Simulation summary

- IrO₂ (P4₂/mnm), +2.4% equibiaxial strain in (001), other strain components zero: SevenNet-0 (machine-learned potential) E(ε) − E(0) 18.64 meV atom⁻¹, average of the two in-plane principal stresses (tension taken as positive) 11.01 GPa
- zinc-blende GaP (F4̄3m), (001) biaxial strain, ε = -1%: PET-OMAD-S+D3(BJ) (machine-learned potential) E(ε) − E(0) 1.601 meV atom⁻¹, average of the two in-plane principal stresses (tension taken as positive) -1.297 GPa
- SnGeSSe (R3m), (0001) biaxial strain, ε = -1.5%: PET-OMat-S (machine-learned potential) E(ε) − E(0) 2.257 meV atom⁻¹, average of the two in-plane principal stresses (tension taken as positive) -0.819 GPa
- B2 RuAl (Pm3̄m), -1.6% uniaxial strain parallel to [110]: SevenNet-l3i5 (machine-learned potential) E(ε) − E(0) 1.773 meV atom⁻¹, stress along the uniaxial loading direction (positive for tension) -2.633 GPa
- rorisite (CaFCl) (P4/nmm), (001) biaxial strain, ε = -1.5%: optB88-vdW E(ε) − E(0) 2.296 meV atom⁻¹, average of the two in-plane principal stresses (tension taken as positive) -1.476 GPa
- ordered Mg₀.₅Zn₀.₅O (P4/mmm), sheared by +3% between the [001] and [100] axes: AM05+U E(ε) − E(0) 3.207 meV atom⁻¹, shearing stress (τ) 3.706 GPa
- Si₂CSn (Fmm2), uniaxial [001] strain of +2%, laterally clamped: LAK E(ε) − E(0) 4.079 meV atom⁻¹, stress along the uniaxial loading direction (positive for tension) 3.601 GPa
- Rb (Im-3m), +1.6% biaxial strain in the (001) plane: PBEsol (remark: doubtful: the k-mesh, or the interpolation on it, may be too coarse) E(ε) − E(0) -0.559 meV atom⁻¹, average of the two in-plane principal stresses (tension taken as positive) -0.013 GPa
- zinc-blende AlP (F4̄3m), (110) biaxial strain, ε = -1.6%: r2SCAN+D3(BJ) E(ε) − E(0) 6.227 meV atom⁻¹, average of the two in-plane principal stresses (tension taken as positive) -3.109 GPa
- CsCl-type LiAg, (110) biaxial strain, ε = -1%: PET-OMat-S (machine-learned potential) E(ε) − E(0) 0.779 meV atom⁻¹, average of the two in-plane principal stresses (tension taken as positive) -0.788 GPa
- AlBN₂ (R3m), (0001) biaxial strain, ε = -1.6%: SevenNet-0 (machine-learned potential) E(ε) − E(0) 7.084 meV atom⁻¹, average of the two in-plane principal stresses (tension taken as positive) -8.973 GPa
- 2H-AlN, (0001) biaxial strain, ε = -1%: MEAM (force field) E(ε) − E(0) 2.347 meV atom⁻¹, average of the two in-plane principal stresses (tension taken as positive) -3.698 GPa
- β-La, +2% equibiaxial strain in (001), other strain components zero: PBEsol (remark: doubtful) E(ε) − E(0) 6.245 meV atom⁻¹
- AlSb (F-43m), +1.5% uniaxial strain along [001]: PBE E(ε) − E(0) 1.214 meV atom⁻¹, stress along the uniaxial loading direction (positive for tension) 0.863 GPa
- zinc-blende AlAs, -1.2% uniaxial strain parallel to [110]: PET-OMAD-S (machine-learned potential) E(ε) − E(0) 1.089 meV atom⁻¹, stress along the uniaxial loading direction (positive for tension) -1.233 GPa
- InGaAlN3 (P3m1), -0.8% biaxial strain in the (0001) plane: LAK E(ε) − E(0) 1.984 meV atom⁻¹, average of the two in-plane principal stresses (tension taken as positive) -2.945 GPa